{"compound": "F absorbed interstitially just beneath the NiSi(010) surface with Ni/Si termination", "system": "b < a < c setting, least strongly bound F of an adlayer of 10.4 nm⁻² (6/cell), others kept on the surface, lowest-energy subsurface site ≤ 2.15 Å deep", "method": "r²SCAN+rVV10 on rescaled rev-vdW-DF2 geometries", "remark": "the same calculation in rev-vdW-DF2 missed its lab check on pure metals; a whole plane shifted sideways, so it may depend on the slab's size; metastable, as a structure with a displaced host atom lies lower; reference state: metastable, as a structure with a displaced host atom lies lower", "relative energy vs. surface F [eV]": 3.57}
{"compound": "(101) face of α-cristobalite (SiO₂) bearing 4.9 single silanols (≡Si–OH) per square nanometre", "system": "reaction Ge-O-H* + ZnEt2 → Ge-O-ZnEt* + C2H6 (next cycle's ligand exchange; following O-H* + GeCl4 → O-GeCl3* + HCl and then O-GeCl3* + H2O → O-GeCl2(OH)* + HCl and then O-GeCl2(OH)* + H2O → O-GeCl(OH)2* + HCl and then O-GeCl(OH)2* + H2O → O-Ge(OH)3* + HCl; the grafted Ge is bonded to one O of the surface), cell area 1.63 nm²", "method": "transition-state theory on r²SCAN+rVV10", "remark": "this method missed its lab check on barriers", "log10 of the reaction rate per free site (s⁻¹) from the gas phase at 1 Torr and 100 °C": 1.3, "log10 of the reaction rate per free site (s⁻¹) from the gas phase at 1 Torr and 200 °C": 1.1, "log10 of the reaction rate per free site (s⁻¹) from the gas phase at 1 Torr and 300 °C": 1.1, "log10 of the reaction rate per free site (s⁻¹) from the gas phase at 1 Torr and 400 °C": 1.0, "log10 of the first-order rate constant in s⁻¹ for barrier crossing from the adsorbed state at 100 °C": 3.2, "log10 of the first-order rate constant in s⁻¹ for barrier crossing from the adsorbed state at 200 °C": 5.2}
{"compound": "orthorhombic ordered Mg₀.₅Zn₀.₅O", "space_group": "Pmc2₁", "system": "nitrogen interstitial, chemically ordered alloy", "method": "r2SCAN meta-GGA", "remark": "the spin is unsure; a lower state may be missing", "number of unpaired spins in charge state +3": 0.0, "number of unpaired spins in charge state +2": 1, "number of unpaired spins in charge state +1": 2, "number of unpaired spins in charge state 0": 1, "number of unpaired spins in charge state -1": 0.0, "on-site magnetic moment of N in the +1 charge state, integrated over the PAW sphere [μB]": 0.82}
{"compound": "amorphous mixed oxide of indium, gallium and zinc in the atomic proportions 2:1:3", "system": "Zn atom (neighbours O at 1.92, 1.98 and 2.01 Å; H at 1.75 Å; nearest metal Zn at 2.68 Å; 1.75 Å from the defect) at an O vacancy holding one H (charge -1; as H on metal; the missing O was bonded to 1 In and 3 Zn; nearest metals Zn at 2.0 Å, Zn at 2.2 Å, In at 2.2 Å, Zn at 2.4 Å and Zn at 3.2 Å)", "method": "r2SCAN meta-GGA", "remark": "such values missed their lab check; a learned potential made the glass; it may ionize in a larger cell; metals trap two of the electrons, and in HSE06 such forms are almost never as stable as charge +1", "⁶⁷Zn NMR quadrupolar coupling parameter C_Q [MHz]": -9.8, "quadrupole asymmetry parameter η": 0.77}
{"compound": "reaction SiF₃(SiH₂SiH₃) + H₂O₂ → SiF₃(OSiH₂SiH₃) + H₂O in aqueous solution", "system": "undissociated species, c = 1 mol/L, pure H2O as implicit solvent only", "method": "ωB97M-V/SMD//B3LYP-D4", "remark": "checked against only a few measurements", "ΔG_rxn at 25 °C [kJ/mol]": -524.6, "reaction energy (electronic, no ZPE or thermal corrections) [kJ/mol]": -539.0}
{"compound": "zinc-blende GaAs", "system": "zinc–vacancy complex (Zn_Ga–V_As), charge +1, spin 1/2, about Cs symmetry, nucleus: Zn with 3 As at 2.39 Å, part of the defect, 4.26 Å from the atom with the most spin", "method": "HSE06 hybrid DFT", "remark": "this charge is never the stable one", "zinc-67 nuclear quadrupole coupling constant (NQCC) [MHz]": 54.2, "η": 0.02, "Voronoi spin population of the atom [electrons]": 0.045, "PAW-sphere p spin population of the atom [electrons]": 0.005}
{"compound": "Pt", "space_group": "Fm-3m", "system": "P trapped at a vacancy, vacancies in equilibrium, under 1 bar each of PH3 and H2, if no compound forms", "method": "r²SCAN+rVV10 on rescaled r²SCAN geometries", "remark": "not checked against measurements; run without spin, though r2SCAN would give the crystal moments; beyond the dilute limit, so only a formal value", "common logarithm of the equilibrium P-to-host atom ratio in solid solution at 100 °C": 4.5, "common logarithm of the equilibrium P-to-host atom ratio in solid solution at 400 °C": 3.5, "common logarithm of the equilibrium P-to-host atom ratio in solid solution at 800 °C": 3.1}
{"compound": "zircon-type HfSiO₄", "system": "aluminum–hydrogen complex (Al_Si–Hᵢ), charge -1, spin 1/2, about C1 symmetry, nucleus: Hf with 8 O at 2.11 to 2.27 Å, 4.17 Å from the atom with the most spin", "method": "r²SCAN on HSE06 geometries", "remark": "this charge is never the stable one; the isotropic part lacks core polarization", "isotropic component of the ¹⁷⁷Hf hyperfine tensor [MHz]": 11.9, "axial part (A∥ − A_iso)/2 of the ¹⁷⁷Hf hyperfine tensor [MHz]": 0.83}
{"compound": "rutile GeO₂", "space_group": "P4₂/mnm", "system": "substitutional osmium on the germanium site, total magnetic moment 3 μB for q = +1 and 2 μB for q = 0", "method": "HSE06 hybrid DFT", "remark": "the spin is unsure", "trap level Et − Ev (+/0) [eV]": 1.69, "donor ionization energy (+/0) [eV]": 2.08}
{"compound": "a-InGaO (In:Ga = 3:1)", "system": "O atom (neighbours Ga at 1.86 Å (which has 4 O), Ga at 2.09 Å (6 O), In at 2.19 Å (6 O), In at 2.40 Å (6 O)), defect-free cell from quench 6, reconstructed into a lower-energy geometry, 1 eV spectral smearing, energy scale anchored to the experimental peak of ZnO", "method": "r²SCAN with half a core hole", "remark": "such values missed their lab check; a learned potential made the glass", "photon energy at which the O K-edge absorption cross section first reaches 0.25 Mb [eV]": 531.72, "E_centroid (O K-edge XAS, 528–548 eV) [eV]": 538.89, "1st peak energy in O K-XANES (of 5 peaks) [eV]": 533.2, "absorption peak position E_peak at the O K edge (peak 2 of 5) [eV]": 536.9, "energy of the 3rd of 5 peaks in the O K-edge XAS spectrum [eV]": 539.3, "photon energy of the 4th of 5 absorption maxima at the oxygen K edge [eV]": 541.7}
{"compound": "aqueous conversion of [La(HSO4)(H2O)7]²⁺ (square antiprismatic, singlet, ligand bound by 1 sulfuryl O, protonated at sulfuryl O) to [La(HSO4)(H2O)8]²⁺ (tricapped trigonal prismatic, singlet, ligand bound by 1 sulfuryl O, protonated at sulfuryl O)", "system": "balanced by liquid water; ligand, in any protonation state: sulfate", "method": "PBE0-D3(BJ)/SMD//B3LYP-D4 with no outer waters", "remark": "not checked against measurements", "standard Gibbs free energy change at 25 °C [kJ/mol]": 5.7}
{"compound": "monoclinic HfO₂", "space_group": "P2₁/c", "system": "yttrium–copper complex (Y_Hf–Cuᵢ), charge state -2", "method": "r2SCAN meta-GGA", "remark": "such values missed their lab check, which had only other elements", "initial-state Hf 4f core-level shift ΔEB with respect to the perfect crystal for the atom at 2.6 Å from the defect centre [eV]": -0.40, "initial-state Hf 4f core-level shift ΔEB with respect to the perfect crystal for the atom at 2.7 Å from the defect centre [eV]": -0.76, "initial-state Hf 4f core-level shift ΔEB with respect to the perfect crystal for the atom at 2.8 Å from the defect centre [eV]": -0.68, "initial-state Hf 4f core-level shift ΔEB with respect to the perfect crystal for the atom at 3.9 Å from the defect centre [eV]": -0.81}
{"compound": "wurtzite GaN", "system": "beryllium–fluorine complex (Be_Ga–F_N), charge -1, atom: N with 1 Be at 1.75 Å and 3 Ga at 1.91 to 1.95 Å, 1.8 Å from the defect", "method": "r²SCAN ΔSCF", "remark": "such values missed their lab check", "change in nitrogen 1s binding energy from its perfect-crystal value [eV]": -0.81, "initial-state component of the nitrogen 1s XPS chemical shift, referenced to the defect-free host [eV]": -0.93, "screening contribution to the N 1s binding-energy shift with respect to the pristine crystal [eV]": 0.12}
{"compound": "elementary step Ta(N(CH₃)₂)5(NH₃)* → Ta(N(CH₃)₂)4(NH₃)* + N(CH₃)₂* on the N-terminated ε-TaN(101̄1) surface", "method": "harmonic transition-state theory on r²SCAN+rVV10//rev-vdW-DF2", "remark": "the same calculation in rev-vdW-DF2 missed its lab check on barriers", "base-10 logarithm of the forward reaction rate constant in s⁻¹ at 200 °C": 12.4, "base-10 logarithm of the forward reaction rate constant in s⁻¹ at 300 °C": 12.5, "base-10 logarithm of the forward reaction rate constant in s⁻¹ at 400 °C": 12.5, "log10(k_rev/s⁻¹) at 300 °C, per site at unit coverages": -13.8}
{"compound": "reaction Al(Me-amd)I2* → Al(Me-amd)I* + I* on Al/Cu-terminated θ-CuAl2(101)", "system": "Me-amd: N,N'-dimethylacetamidinate", "method": "rev-vdW-DF2", "remark": "the saddle has no imaginary mode on a rigid slab", "Al–I distance in the transition state, breaking bond [angstrom]": 3.70, "q_Bader(ads) at the TS [e]": -0.34, "ΔZPE‡ (forward) [eV]": -0.02}
{"compound": "atomic H on the FM Ni(100) surface", "system": "1.8 hydrogen atoms per square nanometre, energetically most favourable site", "method": "r²SCAN+rVV10 on rescaled rev-vdW-DF2 geometries", "remark": "the same calculation in rev-vdW-DF2 missed its lab check on pure metals", "adsorption energy per H atom with respect to H₂ gas (negative when exothermic) [eV]": -0.61}
{"compound": "ordered Hf₀.₅Zr₀.₅O₂", "space_group": "Pc", "system": "aluminum–tungsten complex (Al_Hf–W_Hf), ordered alloy, lowest-energy configuration for each charge state", "method": "DD-r²SCAN", "remark": "not checked against measurements", "min eig(Pij), elastic dipole tensor, q = +1, EF − E_VBM = 0 (positive for expansion) [eV]": -18.5, "intermediate principal value of the force dipole tensor (elastic dipole, positive for dilation of the crystal) in the +1 charge state, EF at the valence band top [eV]": -15.3, "largest elastic dipole eigenvalue at charge +1, Fermi energy at the valence-band maximum (positive if the lattice expands) [eV]": -1.2}
{"compound": "Nb diffusion along the coincidence interface of Rh(111) with Ti-terminated TiN(111)", "system": "matched at 16:13 surface cells, rotated by 13.9°, TiN strained by -0.4% and -0.4%", "method": "RPBE", "remark": "the same calculation in r2SCAN missed its lab check; an idealized interface; metastable, as the host can rebuild around the defect", "diffusion activation energy along [1̄01], including any defect formation [eV]": 3.04, "diffusion activation energy along [12̄1], including any defect formation [eV]": 3.04, "activation energy difference relative to bulk diffusion, along the easiest direction [eV]": -0.38, "segregation-corrected activation energy difference, Qgb + E_seg − Q_bulk (easiest direction) [eV]": -0.25}
{"compound": "a single Ru adatom on Cu(111) with Ti in a quarter of its top layer", "method": "transition-state theory on r²SCAN+rVV10", "remark": "not checked against measurements; the added element's arrangement is assumed; the prefactor is assumed, and may be tenfold off", "rate constant kex(25 °C) per path for exchange with a surface atom [s⁻¹]": 19000, "rate constant kex(100 °C) per path for exchange with a surface atom [s⁻¹]": 930000, "rate constant kex(250 °C) per path for exchange with a surface atom [s⁻¹]": 7.8e+07, "rate constant kex(400 °C) per path for exchange with a surface atom [s⁻¹]": 9.2e+08}
{"compound": "Sc-doped polar orthorhombic HfO₂ (Pca2₁) with Sc on 12.5% of cation sites and charge-compensating vacancies on 3.12% of O sites", "system": "biaxially strained (-2%) (111) film, single Hf₂₈Sc₄O₆₂ SQS, coherent polarization reversal, O-crossing path through Pbcm (cation planes traversed)", "method": "DFT-LDA", "remark": "the same calculation in r2SCAN+rVV10 missed its lab check; includes an atom's hop to another site; real films switch at far lower fields", "theoretical intrinsic coercivity from the steepest slope of the polarization-reversal path, forward [MV/cm]": 21.0, "intrinsic coercive field from the maximum slope of the switching path, backward [MV/cm]": 22.1}
{"compound": "reaction Rh(acac)(cod)* → Rh(acac)* + cod* on Rh(111) precovered with 7.6 O per nm²", "system": "1.57 nm² cell, acac: acetylacetonate, cod: 1,5-cyclooctadiene", "method": "harmonic transition-state theory on rev-vdW-DF2", "remark": "this method missed its lab check on clean surfaces' barriers; the layer has a lower arrangement that the search missed; the layer rearranges into a higher form than its reference, and a lower one may exist; the search may have missed a lower arrangement of the layer; only an estimate, as no saddle converged; may be too fast, as any rise to the separated fragments isn't counted", "log10(sr) at 300 °C, with sr the reactive sticking coefficient without blocking by the layer": -3.3}
{"compound": "amorphous mixed oxide of indium, gallium and zinc in the atomic proportions 3:1:1", "system": "Zn atom (bonded to 4 O; 2.98 Å from the defect) at an O vacancy holding two H (charge 0; as two H on metals; the missing O was bonded to 3 In and 1 Zn; nearest metals In at 2.1 Å, In at 2.1 Å, Zn at 2.3 Å, In at 2.5 Å and Zn at 2.9 Å)", "method": "HSE06 on r²SCAN geometries", "remark": "such values missed their lab check; a learned potential made the glass", "⁶⁷Zn NMR quadrupolar coupling parameter C_Q [MHz]": 18.2}
{"compound": "monoclinic ZrO₂", "space_group": "P2₁/c", "system": "substitutional sulfur on the oxygen site, charge +3, spin 1/2, on the O site with 3 Zr at a mean 2.09 Å, about C1 symmetry, nucleus: S with 1 O at 1.64 Å and 4 Zr at 2.52 to 3.09 Å, part of the defect and with the most spin", "method": "HSE06 hybrid DFT", "remark": "this charge is never the stable one; the isotropic part lacks core polarization", "A_iso(³³S) [MHz]": 97.2, "anisotropic ³³S hyperfine parameter b (A∥ = a + 2b) [MHz]": 60.4}
{"compound": "freestanding 1T-HfSe₂ monolayer with one Pd adatom", "method": "HSE06 hybrid DFT", "ground-state charge for electron chemical potential at midgap [e]": 0.00, "only stable defect charge [e]": 0.00}